{"compound": "[Bi(NH₃)(OH)(H₂O)₅]²⁺(aq)", "system": "distorted pentagonal bipyramidal, singlet", "method": "ωB97M-V/SMD//B3LYP-D4 with no outer waters", "bismuth–ammonia Wiberg bond order": 0.42, "Wiberg index for the bismuth–hydroxide bond": 0.71, "smallest WBI between Bi and a coordinated water molecule": 0.08, "Bi–H₂O Wiberg bond order (highest value)": 0.25}